- La3AgGeS7 [No. 173]: DFT (PBE) hole mass (harmonic mean over directions) 1.108 m_e
- WC-type NbN [P-6m2]: DFT (PBEsol) density of states within about 0.2 eV of the Fermi level 0.120 states/eV per atom, energy relative to the rocksalt structure -179.4 meV/atom